HSE06 gives a C_{i} center in beta-silicon nitride (#176) (charge -1, spin 1/2, about Cs symmetry, nucleus: Si with 3 N at 1.72 to 1.74 Å and 1 C at 1.85 Å, 2.52 Å from the atom with the most spin, mean of 2 alike) (remark: the isotropic part lacks core polarization) a principal ²⁹Si hyperfine value (smallest in size) of -92.9 MHz, a principal ²⁹Si hyperfine value (middle in size) of -93.7 MHz and a principal ²⁹Si hyperfine value (largest in size) of -108 MHz.
HSE06 predicts that interstitial C in diamond cubic Si (Fd-3m) (charge -1, spin 1/2, about Cs symmetry, nucleus: Si with 1 C at 1.80 Å and 3 Si at 2.33 to 2.44 Å, 3.02 Å from the atom with the most spin) (remark: the isotropic part lacks core polarization) has a principal ²⁹Si hyperfine value (smallest in size) of -67.5 MHz, a principal ²⁹Si hyperfine value (middle in size) of -68.4 MHz and a principal ²⁹Si hyperfine value (largest in size) of -71.7 MHz.
HSE06 gives the (Mg_{Si}–N_{O}) defect complex in alpha-quartz silica (#154) (charge 0, spin 1/2, about C1 symmetry, nucleus: Si with 3 O at 1.59 to 1.62 Å and 1 N at 1.79 Å, 1.79 Å from the atom with the most spin) (remark: the isotropic part lacks core polarization) a principal ²⁹Si hyperfine value (smallest in size) of 30.5 MHz, a principal ²⁹Si hyperfine value (middle in size) of 34.3 MHz and a principal ²⁹Si hyperfine value (largest in size) of 34.7 MHz.
HSE06 predicts that the (v_{N}–v_{Si}) defect complex in sinoite (disilicon dinitride oxide) (charge +1, spin 1, about C1 symmetry, nucleus: Si with 1 O at 1.62 Å and 3 N at 1.72 to 1.74 Å, 1.72 Å from the atom with the most spin, mean of 2 alike) (remark: the isotropic part lacks core polarization) has a principal ²⁹Si hyperfine value (smallest in size) of 15.1 MHz, a principal ²⁹Si hyperfine value (middle in size) of 15.9 MHz and a principal ²⁹Si hyperfine value (largest in size) of 16.1 MHz.
HSE06 gives Si on C's site in 4H-SiC (P63mc) (4H polytype, charge +1, spin 1/2, on the quasi-cubic site of C, about C1 symmetry, nucleus: Si with 3 C at 1.85 to 1.88 Å and 1 Si at 2.20 Å, 2.2 Å from the atom with the most spin) (remark: the isotropic part lacks core polarization) a principal ²⁹Si hyperfine value (smallest in size) of 14.6 MHz, a principal ²⁹Si hyperfine value (middle in size) of 15.9 MHz and a principal ²⁹Si hyperfine value (largest in size) of -29.0 MHz.